Formula & Space group & measured & Theory & Result \\
\hline
ordered Sn$_{0.25}$Si$_{0.75}$O$_{2}$ & P2, #3 & - & PBEsol & density 5.254 g/cm³; average distance from each atom to its closest neighbor 1.785 Å; a-axis lattice constant 4.271 Å; lattice parameter b 5.213 Å; lattice constant c 4.701 Å; β (conventional cell) 92.12 deg \\
Au$_{2}$Cu$_{2}$InSn$_{3}$ & P3m1, #156 & - & PBEsol & density 10.23 g/cm³; average distance from each atom to its closest neighbor 2.661 Å; a-axis lattice constant 4.210 Å; lattice constant c 10.49 Å; average distance between Sn and its 6 nearest neighbours 2.765 Å; average distance between In and its 6 nearest neighbours 2.761 Å \\
zinc-blende gallium arsenide & F$\bar{4}$3m, #216 & density = 5.32 g/cm³ (semi-insulating) & PBE & density 5.068 g/cm³; average distance from each atom to its closest neighbor 2.488 Å; average distance between Ga and its 4 nearest neighbours 2.488 Å \\
In$_{2}$Al$_{3}$GaN$_{6}$ & Cm, #8 & - & PBE & density 5.146 g/cm³; average distance from each atom to its closest neighbor 1.955 Å; a-axis lattice constant 12.04 Å; lattice parameter b 3.277 Å; lattice constant c 7.867 Å; β (conventional cell) 105.0 deg \\
Rb$_{4}$Au$_{7}$Sn$_{2}$ & R$\bar{3}$m, #166 & a = 6.801, c = 29.09 Å (single crystal, single-crystal X-ray diffraction) & PBEsol & density 8.404 g/cm³; average distance from each atom to its closest neighbor 2.917 Å; a-axis lattice constant 6.806 Å; lattice constant c 28.94 Å; average distance between Rb and its 17 nearest neighbours 3.895 Å \\
NbW3 & Fm-3m & - & PBE & density 16.19 g/cm³; average distance from each atom to its closest neighbor 2.779 Å; a-axis lattice constant 6.418 Å; average distance between Nb and its 8 nearest neighbours 2.779 Å; average distance between W and its 8 nearest neighbours 2.779 Å \\
Sn3Ge3SeS2Te3 & Cm & - & PBEsol & density 5.958 g/cm³; average distance from each atom to its closest neighbor 2.795 Å; a-axis lattice constant 7.158 Å; lattice parameter b 12.40 Å; lattice constant c 7.308 Å; β (conventional cell) 109.1 deg \\
HfZrTi$_{2}$O$_{8}$ & I$\bar{4}$, #82 & - & PBE & density 6.258 g/cm³; average distance from each atom to its closest neighbor 1.908 Å; a-axis lattice constant 4.987 Å; lattice constant c 10.53 Å; average distance between Ti and its 4 nearest neighbours 1.859 Å \\
AuCu$_{2}$AsSe$_{3}$S & Cm, #8 & - & PBE & density 6.122 g/cm³; average distance from each atom to its closest neighbor 2.370 Å; a-axis lattice constant 8.137 Å; lattice parameter b 7.988 Å; lattice constant c 5.576 Å; β (conventional cell) 90.38 deg \\
KTlCl$_{2}$ & P4/mmm, #123 & - & PBE & density 3.878 g/cm³; average distance from each atom to its closest neighbor 3.223 Å; average distance between K and its 6 nearest neighbours 3.228 Å; average distance between Tl and its 6 nearest neighbours 3.228 Å \\
CuAu-ordered GaSb$_{0.5}$As$_{0.5}$ & P$\bar{4}$m2, #115 & - & PBE & density 5.207 g/cm³; average distance from each atom to its closest neighbor 2.564 Å; average distance between As and its 4 nearest neighbours 2.534 Å; average distance between Sb and its 4 nearest neighbours 2.652 Å \\
KAgGeO$_{3}$ & C2/c, #15 & - & PBEsol & density 4.857 g/cm³; average distance from each atom to its closest neighbor 1.979 Å; a-axis lattice constant 6.174 Å; lattice parameter b 11.25 Å; lattice constant c 5.296 Å; β (conventional cell) 95.75 deg \\
CdAl$_{2}$SO$_{3}$ & R$\bar{3}$m, #166 & - & r2SCAN & density 4.734 g/cm³; average distance from each atom to its closest neighbor 2.054 Å; a-axis lattice constant 6.259 Å; lattice constant c 15.29 Å; average distance between O and its 4 nearest neighbours 2.050 Å; average distance between S and its 4 nearest neighbours 2.295 Å \\
ordered CoSi$_{0.25}$Ge$_{0.75}$ & R3, #146 & - & PBE & density 8.296 g/cm³; average distance from each atom to its closest neighbor 2.349 Å; a-axis lattice constant 6.505 Å; lattice constant c 7.894 Å; average distance between Si and its 13 nearest neighbours 2.626 Å; average distance between Ge and its 13 nearest neighbours 2.641 Å \\
ordered In$_{0.4}$Al$_{0.6}$Sb & Imm2, #44 & - & r2SCAN & density 4.821 g/cm³; average distance from each atom to its closest neighbor 2.702 Å; a-axis lattice constant 4.475 Å; lattice parameter b 22.39 Å; lattice constant c 6.321 Å; average distance between In and its 4 nearest neighbours 2.817 Å \\
ordered Al₀.₅In₀.₅GaZnO₄ & C2/m & - & PBEsol & density 5.960 g/cm³; average distance from each atom to its closest neighbor 1.971 Å; a-axis lattice constant 10.21 Å; lattice parameter b 5.928 Å; lattice constant c 6.029 Å; β (conventional cell) 124.4 deg \\
NaLi3V4O12 & C2 & - & PBEsol & density 2.808 g/cm³; average distance from each atom to its closest neighbor 1.762 Å; a-axis lattice constant 10.09 Å; lattice parameter b 9.811 Å; lattice constant c 5.682 Å; β (conventional cell) 112.5 deg \\
In2AlGaAs3Sb & Pm & - & PBEsol & density 5.221 g/cm³; average distance from each atom to its closest neighbor 2.535 Å; a-axis lattice constant 6.910 Å; lattice parameter b 4.210 Å; lattice constant c 7.356 Å; β (conventional cell) 90.10 deg \\
antimony(III) oxide (Sb$_{2}$O$_{3}$) & P2$_{1}$/c, #14 & Sb2O3 (phase not stated): density = 5.5 g/cm³ (specific gravity, commercial pigment or extender grade) & PBE+D3(BJ) & density 5.603 g/cm³; average distance from each atom to its closest neighbor 2.008 Å; a-axis lattice constant 4.222 Å; lattice parameter b 14.40 Å; lattice constant c 7.036 Å; β (conventional cell) 126.1 deg \\
ordered In₀.₂₅Al₀.₂₅Ga₀.₅Sb & Pmm2 & - & PBE & density 5.040 g/cm³; average distance from each atom to its closest neighbor 2.716 Å; a-axis lattice constant 4.471 Å; lattice parameter b 8.959 Å; lattice constant c 6.320 Å; average distance between Ga and its 4 nearest neighbours 2.710 Å \\
Ta$_{4}$Co$_{8}$Al$_{3}$Ag & I4/mmm, #139 & - & PBE & density 10.77 g/cm³; average distance from each atom to its closest neighbor 2.517 Å; a-axis lattice constant 8.347 Å; lattice constant c 6.126 Å; average distance between Ag and its 12 nearest neighbours 2.767 Å; average distance between Al and its 12 nearest neighbours 2.692 Å \\
Al$_{5}$PSbAs$_{3}$ & Cm, #8 & - & PBEsol & density 3.615 g/cm³; average distance from each atom to its closest neighbor 2.447 Å; a-axis lattice constant 21.10 Å; lattice parameter b 4.056 Å; lattice constant c 5.716 Å; β (conventional cell) 105.7 deg \\
Sr$_{2}$CaPbO & P4/mmm, #123 & - & PBEsol & density 5.734 g/cm³; average distance from each atom to its closest neighbor 2.704 Å; a-axis lattice constant 5.094 Å; lattice constant c 4.894 Å; average distance between Sr and its 2 nearest neighbours 2.547 Å; average distance between Ca and its 2 nearest neighbours 2.447 Å \\
GeCSi6 & Pm & - & PBEsol & density 3.016 g/cm³; average distance from each atom to its closest neighbor 2.157 Å; a-axis lattice constant 6.370 Å; lattice parameter b 3.650 Å; lattice constant c 12.17 Å; β (conventional cell) 99.75 deg \\
BiInTe3 & C2/m & - & PBE+D3(BJ) & density 7.320 g/cm³; average distance from each atom to its closest neighbor 3.006 Å; a-axis lattice constant 19.93 Å; lattice parameter b 4.338 Å; lattice constant c 7.473 Å; β (conventional cell) 97.18 deg \\
Sc6VTe2 & P-62m & - & r2SCAN & density 4.660 g/cm³; average distance from each atom to its closest neighbor 2.860 Å; a-axis lattice constant 7.660 Å; lattice constant c 4.038 Å; average distance between Sc and its 2 nearest neighbours 2.870 Å \\
Ge$_{4}$O$_{2}$SeTe & Pm, #6 & - & r2SCAN+rVV10 & density 5.314 g/cm³; average distance from each atom to its closest neighbor 2.212 Å; a-axis lattice constant 4.706 Å; lattice parameter b 3.589 Å; lattice constant c 9.788 Å; β (conventional cell) 90.55 deg \\
SbI$_{3}$F$_{8}$ & P$\bar{1}$, #2 & - & PBE+D3(BJ) & density 4.046 g/cm³; average distance from each atom to its closest neighbor 2.014 Å; a-axis lattice constant 5.913 Å; lattice parameter b 6.373 Å; lattice constant c 7.264 Å; average distance between each F atom and its closest neighbour 1.930 Å \\
VNbO5 & P2/m & - & PBEsol & density 3.410 g/cm³; average distance from each atom to its closest neighbor 1.771 Å; lattice parameter b 3.404 Å; β (conventional cell) 91.67 deg; average distance between V and its 5 nearest neighbours 1.808 Å \\
MnFeTa$_{2}$O$_{8}$ & Cm, #8 & - & PBE & density 6.412 g/cm³; average distance from each atom to its closest neighbor 1.910 Å; a-axis lattice constant 12.62 Å; lattice parameter b 3.903 Å; lattice constant c 6.619 Å; β (conventional cell) 107.4 deg \\
ordered Al$_{0.5}$Ga$_{0.5}$Sb & P$\bar{4}$m2, #115 & - & PBE & density 4.711 g/cm³; average distance from each atom to its closest neighbor 2.690 Å; average distance between Ga and its 4 nearest neighbours 2.691 Å; average distance between Al and its 4 nearest neighbours 2.690 Å \\
ScAuSi & P-62m & - & PBEsol & density 8.824 g/cm³; average distance from each atom to its closest neighbor 2.607 Å; a-axis lattice constant 6.680 Å; lattice constant c 3.944 Å; average distance between Au and its 12 nearest neighbours 2.891 Å \\